First-principles data

A missing S atom in cadmium(II) sulfide (CdS) in P6_3mc (site 2a at 0 0 0.19, in the growth that favours it most) was studied in r2SCAN+rVV10 with HSE06 band edges, where its formation energy with Fermi level at valence band top (charge +2) equals -0.84 eV, its formation energy with Fermi level at valence band top (charge +1) equals 0.73 eV, its formation energy with Fermi level at valence band top (charge 0) equals 1.30 eV, its formation energy with Fermi level at valence band top (charge -1) equals 3.70 eV and its formation energy with Fermi level at valence band top (charge -2) equals 6.32 eV. Within r2SCAN+rVV10 with HSE06 band edges, Cd4SeS3 in Pmn21 is found to have a p type limit above valence band of -0.03 eV and a n type limit below conduction band of -0.83 eV. The (010) surface plane of TaWO4 in Cmmm (O termination above TaWO2) was studied in r2SCAN+U, where its outer atoms move out from slab middle (O) equals -0.02 Å. Within r2SCAN, the (100) surface plane of barium metasilicate (BaSiO3) in P2_12_12_1 (SiO termination above Ba2O4, from the bulk band edges) is found to have an ionization energy of 6.23 eV. An Ag dopant on a Hf site in hafnium dioxide (HfO2) in Pca2_1 was studied in HSE06, where its transition level above valence band (+1/0) equals 0.28 eV, its transition level below conduction band (+1/0) equals 5.80 eV, its transition level above valence band (0/-1) equals 1.12 eV, its transition level below conduction band (0/-1) equals 4.96 eV, its transition level above valence band (-1/-2) equals 1.72 eV and its transition level below conduction band (-1/-2) equals 4.37 eV. Within r2SCAN, ferroelectric lithium metaniobate is found to have an energy of formation of -2.80 eV/atom. Measurements on it find a formation enthalpy of -1338 kJ/mol. The (001) surface plane of Pd2In in Pnma (Pd termination above In) was studied in r2SCAN, where its work function equals 4.40 eV. A self-trapped hole polaron in Sm2Ti2O5S2 in I4/mmm was studied in r2SCAN (remark: no self-trapped carrier was found), where its trapping energy equals 0.00 eV.